Calculated properties

WMo$_{3}$C$_{2}$ in P2; HSEsol; density of states within about 0.4 eV of the Fermi level: 0.431 states/eV per atom
SrLa$_{3}$Al$_{8}$ in Cm, $\mathrm{La_{i}}^{0}$ defect, 36-atom simulation cell; MS0; density of states within about 0.4 eV of the Fermi level: 0.494 states/eV per atom
SrCuBi in P$\bar{6}$m2, $\mathrm{Sn_{Bi}}$ defect, sublattice concentration 1/8; r2SCAN+rVV10+SOC (remark: doubtful); density of states within about 0.4 eV of the Fermi level: 0.273 states/eV per atom
Sc$_{2}$Rh$_{5}$P$_{2}$ in P4/mmm, $\mathrm{Sc_{P}}^{0}$ defect, 36-atom simulation cell; PBEsol; density of states within about 0.4 eV of the Fermi level: 0.534 states/eV per atom
Nb$_{2}$Pt$_{3}$ in Fmmm; MS-B86bl; density of states within about 0.4 eV of the Fermi level: 0.591 states/eV per atom
La$_{2}$Zn$_{2}$CdGa$_{2}$ in C2/m; HSE06; density of states within about 0.4 eV of the Fermi level: 0.453 states/eV per atom; energy of mixing from La2Zn3Ga2 and La2Cd3Ga2 in the C2/m structure: -25.06 meV/atom
NbCoP in P31m; MS-PBEl; density of states within about 0.4 eV of the Fermi level: 0.696 states/eV per atom
V6SnGe in Pm-3, Ga substituting for Sn, 1 in 4; r2SCAN; density of states within about 0.4 eV of the Fermi level: 1.242 states/eV per atom
ScZn2Ga2 in I4/mmm, Al substituting for Ga, 1 in 10; r2SCAN; density of states within about 0.4 eV of the Fermi level: 0.239 states/eV per atom
Ga5AlN3As3 in P31m; PBEsol; density of states within about 0.4 eV of the Fermi level: 0.155 states/eV per atom
D019 MoCo$_{3}$, $\mathrm{Ir_{Mo}}$ defect, sublattice concentration 1/6; AM05; density of states within about 0.4 eV of the Fermi level: 1.133 states/eV per atom; spin polarisation near the Fermi level: 0.04 %; net spin moment of the cell: 8.174 μB; largest spin moment on one atom: 0.562 μB
YZrZn2 in Fm-3m, Sc substituting for Y, 1 in 8; HSE06; density of states within about 0.4 eV of the Fermi level: 0.669 states/eV per atom
pentatantalum trisilicide in Fmmm, $\mathrm{Co_{Si}}$ defect (site 1 of 3), sublattice concentration 1/12; r2SCAN; density of states within about 0.4 eV of the Fermi level: 0.389 states/eV per atom
SnSi$_{3}$ in P3m1, $\mathrm{As_{Sn}}$ defect (site 2 of 2), sublattice concentration 1/8; TM; density of states within about 0.4 eV of the Fermi level: 0.165 states/eV per atom
Ru$_{6}$IrAg in P4/mmm, $\mathrm{Ir_{Ag}}^{0}$ defect, 32-atom simulation cell; PBEsol; density of states within about 0.4 eV of the Fermi level: 1.101 states/eV per atom
Ba$_{2}$SrIn in P4mm; r2SCAN; density of states within about 0.4 eV of the Fermi level: 1.116 states/eV per atom